DFT results

## O substituting for N at the Σ3 (112)[1-10] symmetric tilt grain boundary in rock-salt TiN, substituting for N 1.9 Å from the boundary plane, one solute atom per 0.88 nm²
r2SCAN meta-GGA results
remark: not checked against measurements
segregation energy relative to a substitutional site in bulk TiN (negative = favorable segregation): -0.03 eV